Task: estimate the r2SCAN result for Cu8Zn3 [C2/m, No. 12].
Answer: imaginary part of the interband dielectric function at 0.5 eV 40, imaginary part of the interband dielectric function at 0.75 eV 9.6, imaginary part of the interband dielectric function at 1 eV 4.7, imaginary part of the interband dielectric function at 1.25 eV 2.7, imaginary part of the interband dielectric function at 1.5 eV 1.6 and imaginary part of the interband dielectric function at 2 eV 1.1